Calculated properties

| Formula | Case | Theory | Remark | Electron affinity from the bulk CBM, averaged over both surfaces [eV] |
|---|---|---|---|---|
| isolated slab with 8 metal-atom layers built from bulk ferroelectric Pca21 ZrO2 in the (110) orientation | without surface passivation, polar axis along [001] | r²SCAN+rVV10 | not checked against measurements; the k-mesh can miss a band edge | 1.72 |
| isolated slab with 5 metal-atom layers built from bulk ferroelectric Pca21 HfO2 in the (100) orientation | without surface passivation, polar axis along [001] | one-shot HSE06 on r²SCAN+rVV10 orbitals and geometries | not checked against measurements; the k-mesh can miss a band edge | 2.54 |
| a free-standing (001) film of 6 cation layers cut from tetragonal (P42/nmc) Hf0.5Zr0.5O2 | indexed on a 3.6 × 3.6 × 5.2 Å cell, Hf and Zr in alternate planes, 2×1 cell, bare | HSE06 on r²SCAN+rVV10 geometries | not checked against measurements; it may have no barrier to the lower form; only metastable; the k-mesh can miss a band edge | 3.00 |